The (001) surface of NiTi (space group P21/m) (13.9 Å film) was studied in PBEsol, where its specific surface energy equals 1.95 J m-2.
Within PBEsol, the (110) surface of MnFe5Ni4 (space group P4mm) (6.9 Å film) is found to have a specific surface energy of 2.76 J m-2.
Within r²SCAN, monoclinic IrNiO<sub>4</sub>(0 0 1) (space group #13) (10.0 Å film) is found to have a specific surface energy of 1.43 J m-2.
orthorhombic Mg<sub>2</sub>Cd<sub>3</sub>Te<sub>5</sub>(1 0 0) (space group #44) (4.6 Å film) was studied in PBEsol, where its specific surface energy equals 0.27 J m-2.
orthorhombic TiNiP(0 0 1) (space group #62) (6.9 Å film) was studied in PBEsol, where its specific surface energy equals 2.49 J m-2.
Within r2SCAN+SOC, tetragonal Nb<sub>2</sub>Mo<sub>3</sub>(1 1 0) (space group #123) (9.0 Å film) (remark: doubtful: it includes the strain energy of another functional's geometry) is found to have a specific surface energy of 2.77 J m-2.
Within EAM (force field), the (001) surface of PtPd4Cu4 (space group I4/mmm) (3.7 Å film) is found to have a specific surface energy of 1.82 J m-2.
Within MACE-MPA-0 (machine-learned potential), tetragonal CuInSn(1 0 1) (space group #131) (10.9 Å film) is found to have a specific surface energy of 0.46 J m-2.
trigonal LaSc<sub>2</sub>NO<sub>2</sub>(11-20) (space group #164) (8.0 Å film) was studied in HSE06 (remark: doubtful: it includes the strain energy of another functional's geometry), where its specific surface energy equals 1.93 J m-2.
orthorhombic Y<sub>2</sub>CuO<sub>4</sub>(1 1 0) (space group #64) (12.3 Å film) was studied in PBEsol, where its specific surface energy equals 1.59 J m-2.
Within r2SCAN+SOC, hexagonal LuRhSn(10-10) (space group #189) (13.0 Å film) (remark: doubtful: it includes the strain energy of another functional's geometry) is found to have a specific surface energy of 1.49 J m-2.
Within PBEsol, tetragonal PtIn<sub>5</sub>(1 1 0) (space group #140) (7.0 Å film) is found to have a specific surface energy of 0.64 J m-2.
monoclinic InGaAlP<sub>3</sub>(0 1 0) (space group #9) (17.8 Å film) was studied in HSE06, where its specific surface energy equals 0.87 J m-2.
Within PET-OMat-S (machine-learned potential), the (110) surface of Cu2HfSe2Te (space group C2/m) (3.8 Å film) is found to have a specific surface energy of 0.32 J m-2.
Within LDA, orthorhombic Sc<sub>3</sub>Ga<sub>2</sub>N<sub>5</sub>(0 1 0) (space group #71) (8.9 Å film) (remark: doubtful: it includes the strain energy of another functional's geometry) is found to have a specific surface energy of 1.24 J m-2.
trigonal RbKAg<sub>2</sub>Te<sub>2</sub>(11-20) (space group #164) (11.8 Å film) was studied in WC (remark: doubtful: it includes the strain energy of another functional's geometry), where its specific surface energy equals 0.41 J m-2.